Formula	Space group	Method	Result
FePd6Sn	P4/mmm	r²SCAN	plasma frequency 3.16 eV; rms band velocity at the Fermi level 3.20 ×10⁵ m/s; λ × ρ0 18.3 ×10⁻¹⁶ Ω m²; ωp,min 2.76 eV; ωp,max 3.35 eV; best-axis ρλ 16.9 ×10⁻¹⁶ Ω m²
Hg₃SrNa₄F₁₂	Im3̄	r²SCAN	occupation n_5d per Hg atom 9.9; mercury 5d band centre (filled states only, valence band top at zero) -4.33 eV; occupation n_2p per F atom 5.7; fluorine 2p band centre (filled states only, valence band top at zero) -2.11 eV
Mo₃V₅	Cmmm	r²SCAN	imaginary part of the interband dielectric function at 3 eV 23; imaginary part of the interband dielectric function at 5 eV 13
TaTe₂	Fmm2	r2SCAN+rVV10	Ta 5d projected DOS at the Fermi level (states/eV per Ta atom) 0.25; Te 5s projected DOS at the Fermi level (states/eV per Te atom) 0.005; Te 5p projected DOS at the Fermi level (states/eV per Te atom) 0.048